DFT results

r2SCAN+rVV10 run on polar orthorhombic (Pca21) ZrO2 with Te on 3.12% of the cation sites, stress-free, one quasi-random Zr31TeO64 cell finished: mean BEC of Te = 5.56 e, mean BEC of Zr = 5.39 e, mean BEC of O = -2.70 e